MgNiPdAl in F-43m was studied in r²SCAN, where its interband contribution to ε$_2$ at 0.5 eV equals 7.3, its interband contribution to ε$_2$ at 0.75 eV equals 3.7, its interband contribution to ε$_2$ at 1 eV equals 3.8, its interband contribution to ε$_2$ at 1.25 eV equals 6.3, its interband contribution to ε$_2$ at 1.5 eV equals 7.3 and its interband contribution to ε$_2$ at 2 eV equals 7.5.
Within r²SCAN, NbRuGe in Pnma is found to have an interband contribution to ε$_2$ at 3 eV of 20 and an interband contribution to ε$_2$ at 5 eV of 11.
Within r²SCAN, Au$_2$TiSn in P4/mmm is found to have an interband contribution to ε$_2$ at 3 eV of 19 and an interband contribution to ε$_2$ at 5 eV of 7.7.
PdAu$_3$Zn$_2$ in C2/m was studied in r²SCAN, where its interband contribution to ε$_2$ at 3 eV equals 6.9 and its interband contribution to ε$_2$ at 5 eV equals 5.0.
Yb$_2$InGe$_2$ in P4/mbm was studied in r²SCAN, where its interband contribution to ε$_2$ at 3 eV equals 14 and its interband contribution to ε$_2$ at 5 eV equals 6.4.
SrRh in P6$_3$/mmc was studied in r²SCAN, where its interband contribution to ε$_2$ at 0.5 eV equals 6.5, its interband contribution to ε$_2$ at 0.75 eV equals 12, its interband contribution to ε$_2$ at 1 eV equals 14, its interband contribution to ε$_2$ at 1.25 eV equals 14, its interband contribution to ε$_2$ at 1.5 eV equals 13 and its interband contribution to ε$_2$ at 2 eV equals 6.9.
ZrNbW$_4$ in F-43m was studied in r²SCAN, where its interband contribution to ε$_2$ at 3 eV equals 25 and its interband contribution to ε$_2$ at 5 eV equals 15.
Within r²SCAN, Ca4Au3Al in Pmm2 is found to have an interband contribution to ε$_2$ at 0.5 eV of 79, an interband contribution to ε$_2$ at 0.75 eV of 45, an interband contribution to ε$_2$ at 1 eV of 27, an interband contribution to ε$_2$ at 1.25 eV of 16, an interband contribution to ε$_2$ at 1.5 eV of 12 and an interband contribution to ε$_2$ at 2 eV of 7.7.